## Zr6AgBi2 [P-62m]
r²SCAN results
states at the Fermi level: 0.76 per eV per atom

## Fe₄Ni₇Cu [P-1, no. 2]
r²SCAN results
states at the Fermi level: 0.71 per eV per atom

## Ba6Rh2IBr3 [C2/m]
r²SCAN+rVV10 results
states at the Fermi level: 0.56 per eV per atom

## Sc₈C₃NSe₃ [R-3m, no. 166]
r²SCAN results
states at the Fermi level: 0.34 per eV per atom

## SrBiMn2O6 [Cm]
r²SCAN+U results
states at the Fermi level: 0.11 per eV per atom

## Nd₄Bi₃ [I-43d, no. 220]
r²SCAN+rVV10 results
states at the Fermi level: 0.80 per eV per atom

## ordered Hf₀.₇₅Zr₀.₂₅Pd₃ [P4/mmm, no. 123]
r²SCAN results
states at the Fermi level: 0.18 per eV per atom

## U₂Co₃Al [P6₃/mmc, no. 194]
r²SCAN results
states at the Fermi level: 1.01 per eV per atom